Simulation summary

With r2SCAN, we obtain for HfNi₉Ga₂ intermetallic [P4/mmm, no. 123] a magnetisation μ_0M of 0.14 T and an electron spin polarisation at ε_F of -71 %.

Calculations on BaRuO₃ (barium ruthenium oxide) [P3m1, no. 156] with HSE06 yield a computed energy gap of 1.47 eV.

Calculations on C11H16Cl2HgN4 [P-1] with r²SCAN+rVV10 yield an effective mass of electrons of 4.10 m₀.

Calculations on ZrBe intermetallic [Cmcm, no. 63] with r2SCAN yield an avg. Bader charge (Zr) of 0.99 e.

Calculations on Y₃NTe₃ [P2₁/c, no. 14] with r²SCAN+rVV10 yield an electric field gradient V_zz at N of 0.86 ×10²¹ V/m², a η_Q(N) of 0.26, a modulus of the nitrogen nuclear quadrupole coupling e²Qq/h of 0.424 MHz and a highest zero-field quadrupole resonance frequency of the N nuclei of 0.345 MHz.

With r2SCAN, we obtain for La₃Ir₂Ge₇ (lanthanum iridium germanide) [Cmmm, no. 65] a mean atomic volume of 21.2 Å^3/atom.

Calculations on Bi₂Ge₃O₉ [P6₃/m, no. 176] with HSE06 yield a computed energy gap of 4.53 eV.

Calculations on NaAuI₂ (sodium gold iodide) [R3̄m, no. 166] with r²SCAN+rVV10 yield an energy separation between the two highest valence bands of 0.00 eV.

With r2SCAN, we obtain for θ-Al2O3 [C2/m] an electron effective mass for density of states calculations of 0.40 m₀, a N_c at 300 K of 6.3e+18 cm⁻³, an energy of the next conduction band above the lowest one of 2.56 eV, a m_h* of 3.2 m₀, a m_h* (DOS) of 4.2 m₀ and an effective DOS N_v (T = 300 K) of 2.1e+20 cm⁻³.

Calculations on La₃CuAu₂In₃ intermetallic [P6̄2m, no. 189] with r2SCAN yield a mean atomic volume of 24.9 Å^3/atom.

Calculations on RbMnPuO₆ (rubidium manganese plutonium oxide) [P312, no. 149] with r²SCAN shifted to the HSE06 gap yield a long-wavelength index of refraction of 2.15, a clamped-ion dielectric permittivity ε(∞) of 4.62, a real refractive index (589 nm) of 2.28, a zero-frequency electronic birefringence Δn(0) of 0.327, a Δn(589 nm) of 0.406 and a direct absorption onset at α = 1 μm⁻¹ of 2.68 eV.

Calculations on Ti4Nb2Mo [P-1] with r2SCAN yield a L* (CIELAB colour) of 80, a redness (a*) of 2, a colour coordinate b* of 5 and a metric chroma C*_ab of 5.

With r2SCAN, we obtain for Sr2TiSnO6 [Fm-3m] a Pugh's ratio B/G of 1.66, a longitudinal wave velocity of 7.46 km s⁻¹, a v_t of 4.32 km s⁻¹, an average speed of sound of 4.79 km s⁻¹, a θ_D of 612 K and a lower limit of lattice thermal conductivity of 1.7 W/(m·K).

Calculations on MgIr2B2 [Fddd] with r2SCAN yield an absorption cross section per particle volume (C_abs/V) for a small sphere immersed in water, 400 to 700 nm of 14 μm²/μm³ and an absorption cross section per particle volume (C_abs/V) for a small sphere immersed in water, 700 to 1350 nm of 6.6 μm²/μm³.

Calculations on MgAg₃ZnAl intermetallic [Cmcm, no. 63] with r2SCAN yield a computed energy gap of 0.00 eV.

With r2SCAN, we obtain for Mn₂Pt₃Cu intermetallic [Pmmm, no. 47] (remark: metallic, and in good metals electrons carry most of the heat) a Pugh's ratio B/G of 2.26, a longitudinal wave velocity of 4.54 km s⁻¹, a v_t of 2.40 km s⁻¹, an average speed of sound of 2.68 km s⁻¹, a θ_D of 329 K and a lower limit of lattice thermal conductivity of 0.88 W/(m·K).

With r2SCAN, we obtain for DyPt4In4 [P63/mmc] a DOS at E_F with SOC of 0.37 per eV per atom.

Calculations on TaNb₃N (tantalum niobium nitride) [P2/m, no. 10] with r2SCAN yield an avg. Bader charge (Ta) of -0.21 e, an avg. Bader charge (Nb) of 0.65 e and an avg. Bader charge (N) of -1.76 e.

With r2SCAN, we obtain for Pd₄Pt₅Ga₄ intermetallic [I4/m, no. 87] an imaginary part of the interband dielectric function at 3 eV of 11 and an imaginary part of the interband dielectric function at 5 eV of 6.9.

With r2SCAN, we obtain for ordered Ba₀.₅Sr₀.₅In₃ [Pmm2, no. 25] a n(Ba 5p) per atom summed over filled states of 5.9, a centroid of the occupied Ba 5p PDOS (E_F = 0) of -13.97 eV, a n(In 5s) per atom summed over filled states of 1.3, a centroid of the occupied In 5s PDOS (E_F = 0) of -5.13 eV, a n(In 5p) per atom summed over filled states of 2.2 and a centroid of the occupied In 5p PDOS (E_F = 0) of -2.72 eV.

With r²SCAN+rVV10, we obtain for Ca₂SnSe₄ (calcium tin selenide) [Cmmm, no. 65] a first-neighbor distance r(Sn–Se) of 2.74 Å and a first-neighbor distance r(Ca–Se) of 2.91 Å.

With r2SCAN, we obtain for CaPtAu₂ intermetallic [P4/mmm, no. 123] a n(Pt 5d) per atom summed over filled states of 9.3, a centroid of the occupied Pt 5d PDOS (E_F = 0) of -2.85 eV, a n(Au 5d) per atom summed over filled states of 9.7 and a centroid of the occupied Au 5d PDOS (E_F = 0) of -4.84 eV.

With r²SCAN+U, we obtain for Cs3MoF7 [P4/mbm] an effective mass of electrons of 23.00 m₀.

With r²SCAN+U shifted to the HSE06 gap, we obtain for Tl₂ZnMnF₆ (thallium zinc manganese fluoride) [Fm3̄m, no. 225] a direct absorption onset at α = 10 μm⁻¹ of 5.71 eV, a 589 nm absorption coefficient due to k-conserving transitions of 0.00 per μm and an ideal solar cell efficiency for a 0.5 μm thick absorber with direct absorption only of 0.0 %.

Calculations on Ca₂VO₄Cl [Pbcm, no. 57] with r2SCAN yield a modulus of the chlorine nuclear quadrupole coupling e²Qq/h of 8.80 MHz and a highest zero-field quadrupole resonance frequency of the Cl nuclei of 4.45 MHz.

Calculations on FeRh₂B (iron rhodium boride) [Pnma, no. 62] with r2SCAN yield an electric field gradient V_zz at Fe of -1.31 ×10²¹ V/m², a η_Q(Fe) of 0.12, an electric field gradient V_zz at Rh of -2.25 ×10²¹ V/m², a η_Q(Rh) of 0.80, an electric field gradient V_zz at B of 0.21 ×10²¹ V/m² and a η_Q(B) of 0.91.

With HSE06, we obtain for RbSnSe₂S [P1̄, no. 2] a computed minimum direct band gap of 2.20 eV, a computed band gap including spin-orbit coupling of 1.77 eV and a computed minimum direct band gap with spin-orbit coupling of 2.19 eV.

With r2SCAN, we obtain for Ti₄AuInN₂ (titanium gold indium nitride) [P6̄m2, no. 187] an absorption cross section per particle volume (C_abs/V) for a small sphere immersed in water, 400 to 700 nm of 15 μm²/μm³ and an absorption cross section per particle volume (C_abs/V) for a small sphere immersed in water, 700 to 1350 nm of 4.6 μm²/μm³.

With r²SCAN+rVV10, we obtain for Ga₂SnI₆ (gallium tin iodide) [R3, no. 146] an electron effective mass for density of states calculations of 3.7 m₀, a N_c at 300 K of 1.8e+20 cm⁻³, an energy of the next conduction band above the lowest one of 0.42 eV, a m_h* of 1.2 m₀, a m_h* (DOS) of 1.6 m₀ and an effective DOS N_v (T = 300 K) of 4.9e+19 cm⁻³.

With r2SCAN, we obtain for Sc₂Pd₂In intermetallic [P4/mbm, no. 127] a mean atomic volume of 19.0 Å^3/atom.

Calculations on YPd5Ga7 [Imm2] with r2SCAN yield a product of resistivity and electron mean free path along the least favourable axis of 35.1 ×10⁻¹⁶ Ω m².

With HSE06, we obtain for CuGa₂Cl₈ (copper gallium chloride) [P2₁/c, no. 14] a computed energy gap of 2.97 eV.